Computed values

Q: What does DFT-r2SCAN give for ThNiP₂ (P2₁/m, no. 11)?
A: The net magnetic moment is 0.00 μB/atom.

Task: estimate the r2SCAN+rVV10 result for CsFeSbBr₆ (P1̄, no. 2) (remark: the magnetic order is undecided).
Answer: net magnetic moment 0.44 μB/atom

Q: What does r2SCAN+rVV10 give for Ca4Se3Cl2 (C2/m)?
A: The net magnetic moment is 0.00 μB/atom.

Q: What does DFT-PBE give for LiMn₃Pd₂Sb₃ (I4̄m2, no. 119)?
A: The net magnetic moment is 1.44 μB/atom.